Simulation summary

## MgIn2S4 in Fd-3m, (311) surface
RPBE results
RPBE-calculated hydrogen adsorption energy ΔE_H*: -0.79 eV

## Zr₄SiC₂ (10-10) surface in #194
r²SCAN results
E_vac − EF: 3.20 eV